Crystal	Symmetry	Case	Functional	Remark	Result
Ba₂CaB₆O₁₂	No. 167	-	r²SCAN	-	rms displacement of O along c at 298 K 0.162 Å; root mean square atomic displacement (O, ⊥ c, 298 K) 0.089 Å
MgSiAsP	No. 9	-	r²SCAN	-	Mg rms displacement ⟨u²⟩^(1/2) per Cartesian component at 0 K 6.0 pm; Mg rms displacement ⟨u²⟩^(1/2) per Cartesian component at 300 K 11.1 pm; Si rms displacement ⟨u²⟩^(1/2) per Cartesian component at 0 K 4.9 pm; Si rms displacement ⟨u²⟩^(1/2) per Cartesian component at 300 K 8.6 pm; P rms displacement ⟨u²⟩^(1/2) per Cartesian component at 0 K 5.0 pm; P rms displacement ⟨u²⟩^(1/2) per Cartesian component at 300 K 9.0 pm
ScBr3	R-3	electrons	r2SCAN + spin-orbit coupling	-	absolute Seebeck coefficient S(T = 600 K) at doping level N = 1e+18 cm⁻³ -822 μV K⁻¹; absolute Seebeck coefficient S(T = 600 K) at doping level N = 1e+19 cm⁻³ -623 μV K⁻¹; absolute Seebeck coefficient S(T = 600 K) at doping level N = 1e+20 cm⁻³ -425 μV K⁻¹; absolute Seebeck coefficient S(T = 600 K) at doping level N = 1e+21 cm⁻³ -225 μV K⁻¹
Ba₂(BO₃)Br	No. 164	-	r²SCAN	-	ε_inf 3.08; phonon contribution to the static permittivity 5.72; refractive index n 1.75; optical birefringence 0.043; sub-gap reflectivity R 0.075; electronic contribution to the polarizability 14.3 Å³ per formula unit
Dy₃BeCrS₇	No. 173	-	r²SCAN	without LO-TO splitting	highest Γ-point phonon frequency 542 cm-1
Sr₃In(BO₃)₃	No. 148	-	r²SCAN	-	E_hull 0.0 meV atom⁻¹; energy of cohesion 6.11 eV per atom; calculated density 4.67 g/cm³
BaGa₂B₂O₇	No. 63	calculated at 300 K	r²SCAN	-	phonon frequency at 50% of cumulative κ_lat (grain size 100 nm) 70 cm-1; phonon frequency at 90% of cumulative κ_lat (grain size 100 nm) 242 cm-1
ordered Sc₀.₁₂₅Al₀.₈₇₅N	No. 8	-	r²SCAN	-	dimensionless Fröhlich coupling strength for electrons 0.697; electron polaron stabilization energy 76 meV; polaronic electron mass 0.36 m₀; average longitudinal optical (LO) phonon energy 108 meV
Ag₂In₂SiS₆	No. 9	-	r²SCAN	-	static dielectric constant 10
MgGa2Te4	I-42m	at 300 K	r2SCAN+rVV10	-	phononic part of the thermal conductivity for heat flow along the crystallographic a axis 8.2 W/m·K; κ_lat (b axis) 8.2 W/m·K; lattice thermal conductivity along the c axis 3.3 W/m·K
Zr₂TiPt₄Sb₄	No. 121	-	r²SCAN	-	largest component of the Pockels tensor 1.31 pm/V; max. electro-optic FOM (n³r) 88.8 pm/V; largest n³r divided by the dielectric constant along the field 4.51 pm/V
Ba₂ScRuO₆	No. 225	-	r²SCAN	-	average phonon frequency of the Ba atoms 111 cm-1; average phonon frequency of the Sc atoms 270 cm-1; average phonon frequency of the Ru atoms 268 cm-1; average phonon frequency of the O atoms 389 cm-1
germanium phosphide	No. 166	calculated at 300 K	r2SCAN+rVV10	-	phonon thermal conductivity 45 W/m·K; κ_lat without phonon-isotope scattering 55 W/m·K; lattice thermal conductivity κL for 100 nm grains 16 W/m·K; thermal diffusivity of the lattice 27 mm²/s; constant-volume heat capacity 1.66 MJ/(m³ K); anharmonic phonon linewidth as a percentage of phonon frequency (weighted by heat capacity) 0.34
hexagonal mercury(II) oxide	-	electrons as charge carriers	PBEsol on HSE06 bands + spin-orbit coupling	-	drift mobility μa along a at T = 300 K 8.7 cm²/(V s); μ_drift (∥ c, 300 K) 27 cm²/(V s)
MnHf(AsO₄)₂	No. 119	-	r2SCAN+U and HSE06	-	ωLO,max 941 cm-1
Ba3CaRuO6	R-3c	-	r²SCAN	has imaginary modes	min. phonon freq. (imag. as negative) -255 cm-1; phonon cutoff frequency 580 cm-1